Calculated properties

LDA run on SrCaSi2N2 (P21/m) finished: computed band-gap energy = 0.00 eV
rVV10 run on TaMo3Se6Te2 (P3m1), Cl on the Se site (ClSe) (site 1 of 6), 1-in-18 replacement (remark: doubtful) finished: density of states within about 0.4 eV of the Fermi energy = 0.476 states/eV per atom, net μ_spin per cell = 0.000 μB
r2SCAN run on Zn2GeSiN4 (I-4), Bi on the Ge site (BiGe), 1-in-4 replacement finished: ΔE_sub = 4.63 eV
r2SCAN run on BiMnO3 (Pnma), (100) surface, 5.6 Å film finished: largest on-site spin moment = 3.330 μB
PBEsol run on RuZn3, slab cut parallel to the (100) plane, ca. 7 Å thick, outermost zinc exchanged for lithium finished: mean NN distance = 2.524 Å, vertical height h between the lowest and highest atoms = 6.215 Å, dNN between a substituted site and the rest of the film = 2.623 Å
MS-B86bl run on TiW3 (Immm), (0 1 0) surface, 8.9-Å-thick slab finished: density of states within about 0.2 eV of the Fermi energy = 0.948 states/eV per atom
r2SCAN run on Lu5Ge3C (P63/mcm) finished: density of states within about 0.4 eV of the Fermi energy = 0.453 states/eV per atom
PBEsol run on Pd3Bi3Sb (R-3), As substituting for Bi, 1 in 12 finished: density of states within about 0.4 eV of the Fermi energy = 0.474 states/eV per atom
HSE06 run on ZrTiTe3 (P21/m), (0 1 0) surface, 5.7-Å-thick slab finished: computed lowest direct band-gap energy E_dir = 0.592 eV
LDA run on ZrWMo2S8 (P3m1), Bi on the Mo site (BiMo) (site 2 of 2), 1-in-8 replacement finished: density of states within about 0.4 eV of the Fermi energy = 0.224 states/eV per atom
r2SCAN run on Ru3IrNiAl5 (P4mm), Pt on the Ni site (PtNi), 1-in-4 replacement finished: unit-cell parameter a = 2.985 Å, lattice constant c = 14.73 Å, average distance from the dopant site to its 14 nearest neighbors = 2.750 Å, ΔV_atom/V_atom = 0.917 %
SOGGA run on HfZrCu2Sn4 (P4mm), Y substituting for Zr, 1 in 4 finished: density of states within about 0.4 eV of the Fermi energy = 0.417 states/eV per atom
r2SCAN run on Mn2Fe (C2/c), (0 0 1) surface, 3.9-Å-thick slab finished: density of states within about 0.2 eV of the Fermi energy = 1.060 states/eV per atom
r2SCAN run on Ag2CuInS4 (I-4), (1 0 0) surface, 11.2-Å-thick slab finished: work function Φ = 5.52 eV
PBEsol run on SrAuSbTe3 (P21/m), (0 1 0) surface, 6.6-Å-thick slab finished: ionisation energy = 4.44 eV
PBEsol run on WPt14Pd (P4/mmm), Ag on the Pt site (AgPt) (site 1 of 5), 1-in-28 replacement finished: density of states within about 0.4 eV of the Fermi energy = 1.155 states/eV per atom
TM run on SrMgAg (P4/nmm), (1 0 0) surface, 11.3-Å-thick slab finished: work function Φ = 3.10 eV
PBEsol+SOC run on Zn2Cl3Br (Pmm2), Se substituting for Cl (site 3 of 3), 1 in 12 finished: computed E_gap (HOMO-LUMO) = 0.741 eV
r2SCAN+rVV10 run on Ni5Si (Pmmn), (0 1 0) surface, 10.9-Å-thick slab finished: magnetic moment per atom = 0.34 Bohr magnetons per atom
HSE06 run on Cs2CaSe2 (C2/c) finished: unit-cell parameter a = 10.91 Å, b-axis length = 14.35 Å, lattice constant c = 7.376 Å
PBEsol run on Sr4Ca6Pd3Ir (P1) finished: formation energy from the elements = -0.37 eV atom⁻¹
r2SCAN run on B4PAsBiSb (Pm) finished: hole eff. mass (directional harmonic avg.) = 0.205 m_e, B4PAsSb2–B4PAsBi2 mixing energy (R3m endmembers as reference) = 2.783 meV per atom
vdW-DF2 run on NaLa2IrO6 (P21/c) finished: largest on-site spin moment = 1.064 μB
r2SCAN run on Mg2CdZn2O5 (R-3m), neutral H in an interstitial position (H_i), 40 atoms per supercell finished: largest atomic shift in the host crystal = 0.310 Å